Within r2SCAN-L, NaI (Fm-3m) is found to have a TO phonon wavenumber at the Brillouin zone centre of 115 1/cm. When it is measured, the zone-centre TO phonon is 117 cm⁻¹ (infrared reflectivity oscillator fit). Within RPBE, spinel CdCr₂O₄ (remark: the highest polar mode's) is found to have a TO phonon wavenumber at the Brillouin zone centre of 539 1/cm. Within DFT-r2SCAN, MgAl2O4 spinel (Fd-3m) (remark: the highest polar mode's) is found to have a TO phonon wavenumber at the Brillouin zone centre of 680 1/cm. clausthalite (PbSe) was studied in vdW-DF3-opt2, where its TO phonon wavenumber at the Brillouin zone centre equals 50.0 1/cm. In experiments on it, the zone-centre TO phonon is 5.4 meV (far-infrared reflection). Si was studied in MS2, where its TO phonon wavenumber at the Brillouin zone centre equals 536 1/cm and its wavenumber of the LO mode at the zone centre equals 536 1/cm. Measurements on it find a zone-centre TO phonon of 520 cm⁻¹ (diamond, single crystal, Raman) and a zone-centre LO phonon of 15.53 THz (diamond). trippkeite (CuAs₂O₄) was studied in HSE06+D3 (remark: the highest polar mode's), where its TO phonon wavenumber at the Brillouin zone centre equals 785 1/cm. chalcopyrite-type ZnSnP₂ was studied in r2SCAN+rVV10 (remark: the highest polar mode's), where its TO phonon wavenumber at the Brillouin zone centre equals 360 1/cm. Within r2SCAN0, alpha-Sn (Fd-3m) is found to have a TO phonon wavenumber at the Brillouin zone centre of 204 1/cm and a wavenumber of the LO mode at the zone centre of 204 1/cm. Experimentally, it has a zone-centre TO phonon of 6 THz, or 200 cm⁻¹ (α, 90 K, inelastic neutron scattering) and a zone-centre LO phonon of 6 THz, or 200 cm⁻¹ (α (diamond type)).